Calculated properties

Task: estimate the hybrid DFT (HSE06) result for Mg2V2O7 (space group P-1, No. 2) ((001)-plane biaxial strain: -3%) (remark: doubtful).
Answer: me* 3.73 m_e

Q: What does TASK give for Al6N5As (space group R3, No. 146) ((0001)-plane biaxial strain: -0.5%)?
A: The me* is 0.29 m_e.

Task: estimate the rVV10 result for C12H12Cl4N2Pt (space group P-1, No. 2).
Answer: me* 0.92 m_e

Q: What does DFT-LDA give for BiNbO4 (space group I41/amd, No. 141)?
A: The me* is 0.48 m_e.

Task: estimate the rVV10 result for C14H16N2O6 (space group P-1, No. 2) (at p = 4 GPa) (remark: doubtful).
Answer: me* 3.09 m_e

Q: What does PBEsol+D3(BJ) give for cubic perovskite CsCdF3 (space group Pm-3m)?
A: The me* is 0.40 m_e.

Task: estimate the DFT (PBEsol) result for BaSrRhH5 (space group Imm2, No. 44).
Answer: me* 0.67 m_e

Task: estimate the DFT (PBEsol) result for WMoO6 (space group R3m, No. 160) (-1.5% (0001) biaxial strain, out-of-plane dimension fixed).
Answer: me* 0.72 m_e

Q: What does DFT (r2SCAN) give for PtS (space group P42/mmc, No. 131)?
A: The me* is 1.06 m_e.

Task: estimate the r2SCAN+rVV10 result for LiCdBN2 (space group I-4m2) (on the lattice of LiMgBN2).
Answer: me* 0.47 m_e

Q: What does SCAN give for KBe2BO3Cl2 (space group R32, No. 155)?
A: The me* is 0.49 m_e.

Q: What does DFT (PBEsol) give for LuAgO2 (space group P63/mmc, No. 194) (applied [0001]–[1-100] shear of +3.38%)?
A: The me* is 0.50 m_e.

Q: What does rVV10 give for C10H8N2 (space group P21/c, No. 14) (ε = +3% along [001], all other strain components zero)?
A: The me* is 4.27 m_e.

Q: What does DFT (r2SCAN) give for AgCa2GaTe4 (space group I-42m, No. 121)?
A: The me* is 0.22 m_e.

Task: estimate the DFT-LDA result for C3H4I2O2 (space group P21/c, No. 14).
Answer: me* 3.25 m_e

Q: What does GLLB-SC give for TiRuAl2 (space group F-43m, No. 216) ((111)-plane biaxial strain: +1.5%)?
A: The me* is 0.45 m_e.

Task: estimate the r2SCAN+D3(BJ) result for ZrSn2S3Se3 (space group Cm).
Answer: me* 0.95 m_e

Q: What does DFT-LDA give for Tl2SCl4Br2 (space group I4/mmm)?
A: The me* is 0.37 m_e.

Task: estimate the rev-vdW-DF2 result for CP2OSe2 (space group P212121, No. 19).
Answer: me* 1.59 m_e

Experimentally, unstrained CdSe (P63mc) has an electron mass of 0.13 m_e (mean value).
Task: estimate the DFT (PBEsol) result for cadmoselite (CdSe) (applied [11-20]–[0001] shear of +2.25%).
Answer: me* 0.05 m_e

Task: estimate the hybrid DFT (HSE06) result for CsInSe2 (space group C2/c, No. 15).
Answer: me* 0.28 m_e

Task: estimate the HSE06+D3(BJ) result for P4S9 (space group P21/c, No. 14) (-1% [100] uniaxial strain) (remark: doubtful: the k-points may have missed a band edge, or a crossing of bands).
Answer: me* 1.20 m_e

Q: What does vdW-DF-C09 give for In2O2ClBr (space group Pmm2, No. 25)?
A: The me* is 0.31 m_e.

Q: What does DFT (r2SCAN) give for BaCuBiS3 (space group P21/m) (+1.5% uniaxial strain along [010])?
A: The me* is 0.40 m_e.